Simulation summary

TaP [I41md], free-standing 0.57 nm thick (001) film, 4 atomic layers, unlike faces with the top one Ta-terminated, with 9 H atoms/nm² adsorbed in an ordered layer on the top face by RPBE on rescaled r²SCAN geometries (remark: not checked against measurements; the relaxation wasn't fully converged) -> adsorption energy per H atom relative to ½ H2 (negative = bound, no ZPE) -0.90 eV
NbP [I41md, tetragonal], free-standing (100) slab, 0.67 nm thick,, 4 atomic layers, with 2.6 H atoms/nm² adsorbed in an ordered layer on the top face by PBEsol on rescaled r²SCAN geometries (remark: not checked against measurements) -> adsorption energy per H atom relative to ½ H2 (negative = bound, no ZPE) -1.36 eV
MoP [P-6m2], free-standing 0.65 nm thick (11-20) film, 4 atomic layers, with 5.6 H atoms/nm² adsorbed in an ordered layer on the top face by r2SCAN meta-GGA (remark: not checked against measurements; magnetic here, unlike the bulk, perhaps spuriously) -> adsorption energy per H atom relative to ½ H2 (negative = bound, no ZPE) -0.58 eV
Pt [Fm-3m, cubic], free-standing (111) slab, 1.13 nm thick,, 5 atomic layers, with 7.5 H atoms/nm² adsorbed in an ordered layer on the top face by GGA-PBEsol (remark: not checked against measurements) -> adsorption energy per H atom relative to ½ H2 (negative = bound, no ZPE) -0.65 eV